First-principles data

Within rev-vdW-DF2//r2SCAN+rVV10, the reaction O-Hf(NEtMe)3* + HCOOH → O-Hf(NEtMe)2(O2CH)* + HNEtMe (co-reactant's ligand exchange; following O-H* + Hf(NEtMe)4 → O-Hf(NEtMe)3* + HNEtMe; the grafted Hf is bonded to one O and one OH of the surface) on α-cristobalite SiO2(101) with 4.9 single silanols per nm² (1.63 nm² cell) (remark: not checked against measurements) is found to have an adsorption energy before reaction (negative if bound) of -0.69 eV and a ΔE_rxn from the separated reactants to the separated products, at the most favourable site found of -1.03 eV.
The reaction N-H* + InMe3 → N-InMe2* + CH4 (first ligand exchange) on Si(100)-(2×1) with 0.5 ML NH2 and 0.5 ML H, one of each per dimer, every NH2 on the same side of the dimer row (surface supercell of 1.18 nm²) was studied in r2SCAN+rVV10 (remark: not checked against measurements), where its adsorption energy before reaction (negative if bound) equals -0.98 eV, its overall reaction energy, from separated reactants to separated products equals -1.47 eV, its ΔE_rxn from the separated reactants to the adsorbed products, prior to desorption equals -1.63 eV and its E_des of the gaseous product equals 0.16 eV.
The etch step (*Ge)2SiF2 + HF(g) → (*Ge)SiF3 + *GeH (HF breaking the Si-Ge back bond; once the site has reacted with 1 HF) on Si0.5Ge0.5(100)-(2×1), with one H on each dimer atom (initial Si site coordination: 2 F at 1.60/1.60 Å + 2 Ge at 2.37/2.37 Å, A_cell = 1.22 nm²) was studied in ωB97M-V//r2SCAN+rVV10 (remark: not checked against measurements; one random arrangement of the alloy), where its adsorption energy before reaction (negative if bound) equals -0.28 eV and its energy of reaction, separated reactants to product equals -1.15 eV.